compound & symmetry & system & theory & remark & ³⁵Cl nuclear quadrupole coupling constant e²qQ/h [MHz] & local spin population from Voronoi analysis [electrons] \\
\hline
monoclinic ZrO$_2$ & P2$_1$/c, No. 14 & Mg-for-Zr substitution adjacent to a Cl-for-O substitution, charge -2, spin 1/2, on the O site with 3 Zr at a mean 2.09 Å, about C1 symmetry, nucleus: Cl with 1 Mg at 2.35 Å and 2 Zr at 2.48 to 2.53 Å, part of the defect, 2.48 Å from the atom with the most spin & PBEsol on HSE06 geometries & - & 9.82 & 0.010 \\
α-Al$_2$O$_3$ & - & Y-for-Al substitution adjacent to a Cl-for-O substitution, charge 0, spin 1/2, about C1 symmetry, nucleus: Cl with 3 Al at 2.12 to 2.24 Å and 1 Y at 2.44 Å, part of the defect, 2.44 Å from the atom with the most spin & DD-PBE0 on HSE06 geometries & this charge is never the stable one & 17.9 & 0.087 \\